Simulation summary

crystal; symmetry; system; theory; remark; result; experiment
Au2Nb3; -; (110) film, thickness: approx. 10 Å; DFT-HSE06; -; calculated band gap 0.0 eV; -
GaPtCoTi; -; (100) film, roughly 10 Å in thickness, outermost Ga sites occupied by Pb; BEEF-vdW; -; WF 4.4 eV; -
MgPtPd4; Cmmm; -; PET-OMat-S (machine-learned potential); -; V/N 15 A^3/atom; -
orthorhombic In3Zr2Sc; Cmmm; -; PET-OMat-S (machine-learned potential); -; V/N 22 A^3/atom; -
YS2; P21/c; (001) surface, 11.6 Å film; DFT-PBEsol; -; "mean NN distance 2.469 Å; distance between the top and bottom atomic planes of the slab 10.09 Å; shortest nearest-neighbor distance 2.153 Å"; -
ZnPdMg3; -; (110) film, roughly 9 angstroms thick, using the ordered phase's crystallographic axes, outermost magnesium atoms replaced by cadmium; DFT-PBEsol; -; "mean NN distance 2.704 Å; vertical height h between the lowest and highest atoms 7.336 Å; substituent–host nearest-neighbor distance in the film 2.791 Å"; -
CoPtO2 delafossite; -; -; rev-vdW-DF2; -; density of states within about 0.4 eV of the Fermi energy 0.286 states/eV per atom; -
trigonal Pt3SnSe8; P-3m1; neutral selenium-site vacancy (V_{Se}) (site 1 of 4), relative to the pure elements, supercell of 36 atoms; r²SCAN+D3(BJ); -; energy of formation 2.1 eV; -
tetragonal Co2CaB2N; I4/mmm; (100) surface plane, t_film = 6.9 Å; rMS-RPBEl; -; total magnetic moment per atom 0.3 Bohr magnetons per atom; -
triclinic Sn6CGe5; P1; indium on the tin site (In_{Sn}) (site 6 of 6), substituted fraction x = 1/12; DFT-PBEsol; -; density of states within about 0.4 eV of the Fermi energy 0.187 states/eV per atom; -
tetragonal La5As4S; I4/mmm; -; TM; -; calculated band gap 0.0 eV; -
CdTe; Pmmn; -; DFT-PBEsol; -; "calculated largest spacing between adjacent energy levels near the Fermi level 0.706 eV; calculated occupied-unoccupied gap 0.706 eV"; CdTe (phase not stated): band gap 1.44 eV (298 K, one of two phases listed, phase not identified)
cubic Sr4SbTe3; Pm-3m; -; DFT-HSE06; -; density of states within about 0.4 eV of the Fermi energy 0.481 states/eV per atom; -
rhombohedral Bi2AuK5; R-3m; neutral antisite gold on the bismuth sublattice (Au_{Bi}), relative to the pure elements, supercell of 32 atoms; MS2; doubtful: it includes the strain energy of another functional's geometry; energy of formation 2.0 eV; -
Pd5Ag4Zn; P4/mmm; (110) surface, 6.0 Å film; DFT-HSE06; -; calculated band gap 0.0 eV; -
orthorhombic InAu5Pd6; Immm; neutral palladium-site vacancy (V_{Pd}) (next to 6 Au, 2 In and 4 Pd), supercell size: 36 atoms; DFT-PBEsol; -; density of states within about 0.4 eV of the Fermi energy 0.564 states/eV per atom; -
trigonal In6Cu3Co; P3m1; -; DFT-HSE06; -; calculated band gap 0.0 eV; -
monoclinic AlCa2GeAs; P21/m; (010) surface plane, t_film = 4.2 Å; HSEsol; -; VBM depth below vacuum 3.6 eV; -
orthorhombic In3Ir; Cmcm; -; optPBE-vdW; -; density of states within about 0.2 eV of the Fermi energy 0.397 states/eV per atom; -
trigonal Al11MgN8As4; P3m1; well-separated dopants; DFT-r2SCAN; -; "a 6.713 Å; c 17.09 Å; shortest Mg–Mg distance 6.078 Å"; -
tetragonal Co2HfSc; P4/mmm; (110) surface plane, t_film = 4.4 Å; HISS; doubtful; WF 3.9 eV; -
monoclinic ZnPtSr2; P21/m; (100) surface plane, t_film = 5.8 Å; DFT-PBEsol; -; density of states within about 0.2 eV of the Fermi energy 0.533 states/eV per atom; -
w-BN; P63mc; As substituting for N, 1 in 36; DFT-PBEsol; -; substitution energy E_sub 9.6 eV; -
monoclinic Cu4AgNiCo6; Cm; -; EAM (force field); -; bulk modulus B_0 131 GPa; -
cubic Al2AgCo; Fm-3m; (110) surface plane, t_film = 4.2 Å; WC; -; density of states within about 0.2 eV of the Fermi energy 0.806 states/eV per atom; -
monoclinic In2Ag3Ca2; C2/m; (100) surface plane, t_film = 15.3 Å; PET-OMAD-S (machine-learned potential); -; surface formation energy 0.6 J/m²; -
orthorhombic Ba4P2O; Cmce; (110) surface plane, t_film = 9.7 Å; vdW-DF-C09; doubtful: it includes the strain energy of another functional's geometry; surface formation energy 0.9 J/m²; -
monoclinic NiCo3Ti2Si2Ge2; C2; -; vdW-DF3-opt2; -; density of states within about 0.4 eV of the Fermi energy 0.751 states/eV per atom; -
Ca4PtBiO; I4mm; neutral Bi vacancy, 35-atom cell, from the pure elements; DFT-HSE06; doubtful: it includes the strain energy of another functional's geometry; energy of formation 3.0 eV; -
V-phase AlSc2Si2; -; germanium on the aluminum site (Ge_{Al}), substituted fraction x = 1/6; MS-B86bl; doubtful: it includes the strain energy of another functional's geometry; substitution energy E_sub 0.9 eV; -
tetragonal LaMg4Ba3; P4/mmm; zirconium on the lanthanum site (Zr_{La}), substituted fraction x = 1/4; BLYP; doubtful: it includes the strain energy of another functional's geometry; substitution energy E_sub 1.5 eV; -
tetragonal ScSrAs; P4/nmm; (100) surface plane, t_film = 10.6 Å; r²SCAN+SOC; -; density of states within about 0.2 eV of the Fermi energy 0.756 states/eV per atom; -